## F4OSeTl2 (space group No. 63)
HSE06 hybrid DFT results
computed least direct gap: 4.47 eV
computed band gap with spin-orbit coupling: 4.29 eV
computed least direct gap with spin-orbit coupling: 4.29 eV